DFT results

Task: estimate the PBEsol result for Cd5ZnS5Te (Cm).
Answer: atomic volume 22.8 Å³/atom

Q: What does MACE-MPA-0 (machine-learned potential) give for Nb4Ta (P-1)?
A: The atomic volume is 18.3 Å³/atom.

Q: What does PBEsol give for CdMgSTe (Pmm2) (-1.5% (001) biaxial strain)?
A: The atomic volume is 28.1 Å³/atom.

Task: estimate the LDA result for LiHfIrSn (F-43m).
Answer: atomic volume 16.0 Å³/atom